First-principles data

Q: What does hybrid DFT (HSE06) give for the Ca_Zr defect in baddeleyite (zirconium dioxide) (charge -1, spin 1/2, about C1 symmetry, nucleus: Zr with 7 O at 2.05 to 2.24 Å, 2.22 Å from the atom with the most spin) (remark: this charge is never the stable one; the isotropic part is numerically unsure by about 3 MHz; the isotropic part lacks core polarization)?
A: The zirconium-91 principal hyperfine coupling (smallest in magnitude) is 8.91 MHz, the zirconium-91 principal hyperfine coupling (intermediate in magnitude) is 9.71 MHz and the ⁹¹Zr hyperfine interaction tensor eigenvalue of greatest magnitude is 10.9 MHz.